Simulation summary

At the BLYP level, Ru4HfTiSi4 (space group P4/mmm) shows a density of states within about 0.2 eV of the Fermi energy of 0.513 states/eV per atom.

According to DFT-PBE, Os (space group P63/mmc) (at 7.5 GPa) has a density of states within about 0.2 eV of the Fermi energy of 0.576 states/eV per atom and a mean carrier speed at the Fermi energy of 8.162 10⁵ m/s.

At the DFT-PBE level, orthorhombic Si$_{3}$NbC$_{4}$ (space group Cmmm, No. 65) shows a density of states within about 0.2 eV of the Fermi energy of 0.218 states/eV per atom.

At the DFT (LDA) level, orthorhombic BaSrRu$_{2}$O$_{6}$ (space group Imm2, No. 44) shows a density of states within about 0.2 eV of the Fermi energy of 0.758 states/eV per atom, a spin polarisation of the electronic states near the Fermi level of 3.14 % and a maximum local spin moment of 0.584 μ_B.

According to DFT-PBE, ZrNb2N3 (space group P-3m1) (at 2 GPa) has a density of states within about 0.2 eV of the Fermi energy of 0.397 states/eV per atom.

At the DFT-r2SCAN level, TaZrGe2 (space group Pmm2, no. 25) ([010] axis strained uniaxially by -0.8%) shows a density of states within about 0.2 eV of the Fermi energy of 0.418 states/eV per atom.

At the DFT-r2SCAN level, hexagonal CoSe (space group P6$_{3}$/mmc, No. 194) (at 8 GPa) shows a density of states within about 0.2 eV of the Fermi energy of 0.710 states/eV per atom and a mean carrier speed at the Fermi energy of 3.074 10⁵ m/s.

At the MS2 level, tetragonal Hf$_{2}$NS (space group P4/mmm, No. 123) shows a density of states within about 0.2 eV of the Fermi energy of 0.480 states/eV per atom and a mean carrier speed at the Fermi energy of 8.481 10⁵ m/s.

At the rev-vdW-DF2 level, tetragonal TlAl$_{2}$CAs (space group P4mm, No. 99) (remark: doubtful) shows a density of states within about 0.2 eV of the Fermi energy of 0.099 states/eV per atom.

At the LAK level, monoclinic MnCo$_{2}$NiB$_{2}$ (space group Cm, No. 8) shows a density of states within about 0.2 eV of the Fermi energy of 0.309 states/eV per atom, a spin polarisation of the electronic states near the Fermi level of -8.18 % and a maximum local spin moment of 3.327 μ_B.

At the LAK level, hexagonal NaPt$_{3}$Al (space group P6/mmm, No. 191) shows a density of states within about 0.2 eV of the Fermi energy of 0.293 states/eV per atom.

According to DFT-PBEsol, hexagonal BaAlSn (space group P$\bar{6}$m2, No. 187) has a density of states within about 0.2 eV of the Fermi energy of 0.521 states/eV per atom, a mean carrier speed at the Fermi energy of 4.853 10⁵ m/s, a G$_{Hill}$ of 30.11 GPa, a Young's modulus (Voigt–Reuss–Hill average) of 72.64 GPa, a stiffness matrix element C11 of 95.77 GPa and a stiffness matrix element C12 of 31.28 GPa.

At the DFT-PBEsol level, tetragonal Pd$_{2}$NiGe$_{2}$Si (space group P$\bar{4}$m2, No. 115) shows a density of states within about 0.2 eV of the Fermi energy of 0.305 states/eV per atom.

According to DFT-PBEsol, hexagonal Ir$_{4}$GeSi (space group P$\bar{6}$m2, No. 187) (at 2.5 GPa) has a density of states within about 0.2 eV of the Fermi energy of 0.486 states/eV per atom.

According to rSCAN, Ti2V2Si3Ge (space group Pm) (-1.2% uniaxial strain along [100]) has a density of states within about 0.2 eV of the Fermi energy of 0.642 states/eV per atom.

According to DFT (LDA), L10 AuCu (space group P4/mmm) has a density of states within about 0.2 eV of the Fermi energy of 0.316 states/eV per atom.

According to TPSS, orthorhombic Hf$_{4}$CN$_{3}$ (space group Cmmm, No. 65) (+2% biaxial strain in the (100) plane) has a density of states within about 0.2 eV of the Fermi energy of 0.259 states/eV per atom.

At the DFT-PBEsol level, tetragonal AgIn$_{3}$ (space group I4/mmm, No. 139) (-1% biaxial strain in the (001) plane) shows a density of states within about 0.2 eV of the Fermi energy of 0.411 states/eV per atom, a mean carrier speed at the Fermi energy of 12.64 10⁵ m/s, a strain energy per atom of 1.908 meV per atom and a mean in-plane stress σ$_{∥}$ (positive = tensile) of -1.031 GPa.

At the RPBE level, tetragonal VHfCN (space group P4/mmm, No. 123) shows a density of states within about 0.2 eV of the Fermi energy of 0.667 states/eV per atom.

According to SCAN, antiperovskite Cr$_{3}$GaN has a density of states within about 0.2 eV of the Fermi energy of 0.875 states/eV per atom.

According to vdW-DF2, Co6TiMgC2 (space group P4/mmm, no. 123) ([100] axis strained uniaxially by +1%) (remark: doubtful: the average over energy may be far from the value at the Fermi level itself, and can even change the other way) has a density of states within about 0.2 eV of the Fermi energy of 0.433 states/eV per atom.

According to DFT-PBEsol, rhombohedral LiPd (space group R$\bar{3}$m, No. 166) has a density of states within about 0.2 eV of the Fermi energy of 0.340 states/eV per atom, a mean carrier speed at the Fermi energy of 7.320 10⁵ m/s, a G$_{Hill}$ of 37.58 GPa, a Young's modulus (Voigt–Reuss–Hill average) of 99.27 GPa, a relative total energy (P$\bar{6}$m2 phase taken as zero) of 2.17 meV per atom and a Voigt-Reuss-Hill Poisson ratio ν$_{VRH}$ of 0.321.

According to DFT-r2SCAN, Mo3Ru5 (space group Pmm2) (+3% biaxial strain in the (001) plane, other dimensions held) has a density of states within about 0.2 eV of the Fermi energy of 1.037 states/eV per atom, a strain energy per atom of 50.76 meV per atom and a mean in-plane stress σ$_{∥}$ (positive = tensile) of 18.00 GPa.

At the DFT-PBE level, TiMo2Si6 (space group C222) (+3% shear strain between [010] and [001]) shows a density of states within about 0.2 eV of the Fermi energy of 0.387 states/eV per atom.